Computed values

PBEsol on r²SCAN geometries predicts that In migration by the interstitial mechanism in IrSi in Pnma (axes b < a < c) (remark: not checked against measurements) has an E_m along [010] of 1.96 eV, a migration barrier in all three dimensions of 2.70 eV and a formation energy of the highest transition state for In migration, referenced to bulk In of 5.00 eV.
RPBE on r²SCAN geometries predicts that Ir migration by the interstitial mechanism in Ni3Si in Pm-3m (remark: not checked against measurements) has an E_m in the (100) plane of 1.07 eV, a migration barrier in all three dimensions of 1.26 eV and a formation energy of the highest transition state for Ir migration, referenced to bulk Ir of 4.50 eV.
DFT-r2SCAN gives diffusion of the interstitial N along the coincidence interface of NiAl(110) with Si-terminated 3C-SiC(111) (matched at 10:14 surface cells, rotated by 10.9°, SiC strained by 1.4% and -0.6%) (remark: this method missed its lab check; an idealized interface) an E_m along [001] of 2.66 eV, an E_m along [11̄0] of 2.64 eV, a lowest activation energy for migration along the boundary minus that in the bulk of 2.10 eV and a migration barrier in the easiest direction minus the bulk's, plus the segregation energy of -0.83 eV.
DFT-r2SCAN gives vanadium diffusion via vacancies in Zr in P6₃/mmc (substitutional on the Zr site, paired with V_Zr) (remark: not checked against measurements) an E_m in the (001) plane of 0.68 eV, an upper bound on the barrier to 3D long-range migration, E_m of 0.73 eV, an E_saddle,max (solute hops) − E_min (solute–vacancy pair) of 0.68 eV and a vacancy–solute binding energy, positive for attraction of 0.09 eV.
RPBE predicts that diffusion of the N vacancy along the Σ9 (221)[1-10] symmetric tilt grain boundary in rock-salt TiN (remark: not checked against measurements) has an E_m along [11̄0] of 1.09 eV, an E_m along [114̄] of 2.34 eV, a lowest activation energy for migration along the boundary minus that in the bulk of -2.24 eV and a migration barrier in the easiest direction minus the bulk's, plus the segregation energy of -2.33 eV.
optB86b-vdW on r²SCAN geometries predicts that Fe diffusing interstitially in V₂AlC in P6₃/mmc (remark: not checked against measurements) has an E_m in the (001) plane of 0.25 eV, an upper bound on the barrier to 3D long-range migration, E_m of 4.33 eV and a formation energy of the highest transition state for Fe migration, referenced to bulk Fe of 3.02 eV.
RPBE on r²SCAN geometries gives In diffusing interstitially in Ti₂AlC in P6₃/mmc (remark: not checked against measurements) an E_m in the (001) plane of 0.78 eV, an upper bound on the barrier to 3D long-range migration, E_m of 8.85 eV and a formation energy of the highest transition state for In migration, referenced to bulk In of 1.82 eV.
RPBE gives diffusion of the pair of substitutional Nb and a vacancy on Ni sites along the Σ5 (310)[001] symmetric tilt grain boundary in CsCl-type NiAl (remark: not checked against measurements; a lower path may exist) an E_m along [001] of 1.94 eV, an E_m along [13̄0] of 4.21 eV, a lowest activation energy for migration along the boundary minus that in the bulk of -0.42 eV and a migration barrier in the easiest direction minus the bulk's, plus the segregation energy of -2.31 eV.
RPBE on r²SCAN geometries gives Fe diffusion via vacancies in Re in P6₃/mmc (substitutional on the Re site, paired with V_Re) (remark: not checked against measurements) a migration barrier in all three dimensions of 1.53 eV, an E_saddle,max (solute hops) − E_min (solute–vacancy pair) of 1.41 eV and a vacancy–solute binding energy, positive for attraction of 0.05 eV.
DFT-r2SCAN predicts that Nb diffusing interstitially in TaC in Fm3̄m (remark: not checked against measurements) has a migration barrier in all three dimensions of 0.37 eV and a formation energy of the highest transition state for Nb migration, referenced to bulk Nb of 12.20 eV.
r²SCAN+rVV10 gives diffusion of the interstitial H in bulk Pnma NiSi (remark: the same calculation in r2SCAN missed its lab check) a migration activation energy of 0.28 eV.
DFT-PBEsol gives diffusion of the pair of substitutional Ti and a vacancy on Al sites along the Σ3 (112)[1-10] symmetric tilt grain boundary in L12 Al3Sc (remark: not checked against measurements) an E_m along [11̄0] of 2.30 eV and an E_m along [111̄] of 2.15 eV.
DFT-r2SCAN predicts that Ni diffusion via vacancies in OsAl in Pm3̄m (substitutional on the Os site, paired with V_Os) (remark: not checked against measurements; an upper bound; activation energies built on it missed their lab check) has a migration barrier in all three dimensions of 3.03 eV and an E_saddle,max (solute hops) − E_min (solute–vacancy pair) of 2.30 eV.
DFT-r2SCAN predicts that Li diffusing interstitially in zircon-type ZrSiO₄ (path: the lowest for long-range travel along one line, charge +1) (remark: not checked against measurements) has a migration barrier E_m of 0.07 eV, a migration volume (positive if pressure raises the barrier) of -0.4 Å³, a dE_m/dε for in-plane biaxial strain, (001) plane (ε > 0 in tension) of 3 meV/%, a lowest (signed) strain coefficient of the migration energy among orientations, under uniaxial tension along [100] of -17 meV/% and a maximum strain derivative of the migration barrier over orientations, uniaxial stress along [100] (tensile strain positive) of 20 meV/%.
DFT-r2SCAN gives diffusion of the interstitial C along the coincidence interface of Al3Sc(111) with N-terminated TiN(111) (1:4 surface unit cells, twist angle 0°, in-plane strain in TiN of -3.4% and -3.4%) (remark: this method missed its lab check; an idealized interface) an E_m along [101̄] of 1.11 eV, an E_m along [1̄21̄] of 1.11 eV, a lowest activation energy for migration along the boundary minus that in the bulk of -0.87 eV and a migration barrier in the easiest direction minus the bulk's, plus the segregation energy of -0.99 eV.
RPBE predicts that diffusion of the O interstitial or interstitialcy along the (0001) twin boundary in WC-type TaN (remark: not checked against measurements) has an E_m along [112̄0] of 4.16 eV, an E_m along [1̄100] of 4.16 eV, a lowest activation energy for migration along the boundary minus that in the bulk of 0.39 eV and a migration barrier in the easiest direction minus the bulk's, plus the segregation energy of 0.50 eV.